Calculated properties

LDA run on tetragonal MgZnO2 (P-4m2) finished: V/N = 11.6 Å³/atom
r²SCAN run on monoclinic Na2SnZrTe4 (P2/m) (remark: without LO-TO splitting) finished: highest Γ-point phonon frequency = 188 1/cm
evGW0@PBEsol run on BaScSiF (P4/nmm) finished: calculated band gap = 1.78 eV
GGA-PBEsol run on CsYHgF6 (P312) finished: V/N = 22.1 Å³/atom
LDA run on monoclinic C2Cl4S2 (P2_1/c), at a pressure of 1.5 GPa finished: calculated band gap = 2.67 eV
HSE06 run on orthorhombic Al2InGaNSb3 (Amm2) finished: calculated direct gap Eg,dir = 0.817 eV, hole effective mass (harmonic mean over directions) = 0.437 m_0
B3LYP run on triclinic NaGaGeSe3S (P1) finished: calculated band gap = 3.23 eV
mBEEF run on La2FeZnO6 (R-3) finished: calculated band gap = 0.79 eV
MS1 run on cubic VRh3 (Pm-3m), uniaxial strain ε = +2.4% along [001] finished: electronic density of states near the Fermi level (within about 0.2 eV) = 0.498 states/eV per atom, mean Fermi velocity ⟨vF⟩ = 5.153 10⁵ m/s, E_strain = 10.88 meV/atom, uniaxial stress σ (positive in tension) = 8.542 GPa
r²SCAN run on cubic LaAl (Pm-3m) finished: ρ = 4.985 g/cm³, ⟨dNN⟩ = 3.299 Å, a = 3.809 Å, average distance from the La site to its 8 nearest neighbors = 3.299 Å; vs measured: LaAl (Cmcm): density 5.145 g/cm³ (X-ray density)
GW (G₀W₀@HSE06) run on GeSiO4 (Cmmm) finished: calculated band gap = 6.59 eV
PET-OMAD-S (machine-learned potential) run on wurtzite aluminium antimonide, (0001)-plane biaxial strain: +1.5% finished: E_strain = 4.590 meV/atom, avg. in-plane stress (+ = tension) = 1.679 GPa